Task: estimate the HSE06 result for calcium cobalt fluoride (CaCoF₆) (space group #148).
Answer: theoretical E_g 3.69 eV

Task: estimate the r2SCAN+U result for zinc manganese fluoride (Zn₃MnF₈) (space group #8).
Answer: bulk modulus K 70 GPa

Q: What does r2SCAN give for Mg6Pt (space group Cmcm)?
A: The single-crystal elastic constant C11 is 103 GPa, the single-crystal elastic constant C12 is 29.7 GPa, the single-crystal elastic constant C13 is 36.4 GPa, the single-crystal elastic constant C22 is 91.1 GPa, the single-crystal elastic constant C23 is 43.7 GPa and the single-crystal elastic constant C33 is 90.0 GPa.

Q: What does r2SCAN give for scandium magnesium chromium carbide (Sc₂MgCrC) (space group #123)?
A: The atomic volume is 17.2 Å³ per atom.

Q: What does r2SCAN shifted to the HSE06 gap give for BiO₅SiY (space group #61)?
A: The index of refraction for a-polarized light (589 nm) is 2.02, the index of refraction for b-polarized light (589 nm) is 2.01 and the refractive index n_c at 589 nm is 2.01.

Q: What does r2SCAN+U+rVV10 give for lithium thallium manganese bromide (LiTlMnBr₆) (space group #149)?
A: The average spin moment per Mn atom including induced moments is 5 μB.

Task: estimate the r2SCAN result for the Ca-Ag-Ga compound Ca₂Ag₅Ga₃ (space group #36).
Answer: Ca 3d projected DOS at the Fermi level (states/eV per Ca atom) 0.39, Ag 4d projected DOS at the Fermi level (states/eV per Ag atom) 0.056, Ga 4s projected DOS at the Fermi level (states/eV per Ga atom) 0.045 and Ga 4p projected DOS at the Fermi level (states/eV per Ga atom) 0.65

Q: What does r2SCAN give for Ca(IO3)2·H2O (space group P21/c)?
A: The calcium electric field gradient (V_zz) is -1.52 ×10²¹ V/m², the Ca-site field-gradient asymmetry parameter is 0.71, the size of the Ca NMR quadrupolar coupling C_Q is 1.50 MHz and the highest Ca NQR frequency is 0.303 MHz.

Q: What does r2SCAN give for strontium magnesium palladium silicide (Sr₂MgPd₄Si₃) (space group #115) (remark: metallic, and in good metals electrons carry most of the heat)?
A: The K/G is 3.05, the longitudinal sound velocity is 4.71 km/s, the speed of sound (transverse waves) is 2.25 km/s, the v_m is 2.53 km/s, the Debye temp. is 282 K and the amorphous limit of the lattice thermal conductivity is 0.72 W/mK.

Task: estimate the r2SCAN result for Ce2TaS6 (space group P21/c).
Answer: avg. Bader vol. (Ce) 18.7 Å3, avg. Bader vol. (Ta) 11.6 Å3 and avg. Bader vol. (S) 25.5 Å3

Task: estimate the r2SCAN+rVV10 result for C₁₃H₁₄N₂O (space group #2).
Answer: electron effective mass for density of states calculations 3.7 m_e, N_c at 300 K 1.8e+20 per cm³, energy separation to the next conduction band 0.18 eV, valence-band hole effective mass 2.3 m_e, hole DOS effective mass 3.4 m_e and N_V (300 K) 1.6e+20 per cm³

Task: estimate the r2SCAN+rVV10 shifted to the HSE06 gap result for cesium bismuth magnesium bromide (CsBiMgBr₆) (space group #149).
Answer: direct optical absorption onset E_onset at 1 μm⁻¹ 4.45 eV, theoretical onset–gap separation (E_onset − E_gap) 0.06 eV, direct optical absorption onset E_onset at 10 μm⁻¹ 4.50 eV, absorption coefficient at 589 nm from direct transitions 0.00 per μm and maximum theoretical PV efficiency for a 0.5-micrometer-thick absorber (direct absorption only) 0.0 %

Q: What does r2SCAN give for the Ba-Cu-Al compound BaCuAl₂ (space group #63)?
A: The wavelength of the reflectance dip is 740 nm and the reflectivity at the dip wavelength is 46 %.

Task: estimate the r2SCAN result for lithium silver palladium fluoride (LiAgPdF₆) (space group #163).
Answer: energy above the convex hull 1 meV per atom, cohesive energy of the solid 3.40 eV per atom and density 4.73 g/cm³

Task: estimate the r2SCAN+rVV10 result for AgHg5O6 (space group P-1).
Answer: magnetic moment 0.00 Bohr magnetons per atom

Q: What does r2SCAN give for calcium cobalt gold phosphide (CaCoAuP) (space group #129)?
A: The DOS(E_F) (with SOC) is 0.50 per eV per atom.